formula	system	functional	remark	energy barrier measured from the isolated adsorbed reactants [eV]
reaction Ru(dmbd)* + O* → Ru(CH3C(CH)C(CH2)CH3)* + OH* on Ru(10-15)	dmbd: 2,3-dimethylbutadiene	RPBE//rev-vdW-DF2	-	1.46
the reaction Ta(NH2)Br3* + H* → Ta(NH2)Br2* + HBr* on N-terminated ε-TaN(10-11)	-	optB88-vdW//rev-vdW-DF2	the same calculation in rev-vdW-DF2 missed its lab check; the surface itself rearranges; only an estimate, as no saddle converged	5.98
Al(CH3)2Cl2 + Ir(CO)3 → Ir(CH3)(CO)3 + Al(CH3)Cl2 reaction with all species adsorbed on Al/Ir-terminated IrAl(110)	-	r²SCAN+rVV10//rev-vdW-DF2	the same calculation in rev-vdW-DF2 missed its lab check; further bonds break past the saddle	1.40
surface reaction AlH3Br* + TaBr4* ⟶ TaHBr4* + AlH2Br* on the Al-terminated Al3Ta(110) slab	-	RPBE//rev-vdW-DF2	-	1.06